Computed values

We ran PBEsol on monoclinic Mg2ZnCd3Se2Te4 in C2 and found that its electron effective mass is 0.10 m_e.
When cubic TaMnFeSn in F-43m is calculated with r2SCAN+SOC (remark: doubtful), the electron effective mass is 0.93 m_e.
When tetragonal NaAlHfO4 in I-4 is calculated with HSEsol, the electron effective mass is 0.54 m_e.
When hexagonal CsZnAs in P-6m2 is calculated with PBEsol, the electron effective mass is 0.05 m_e.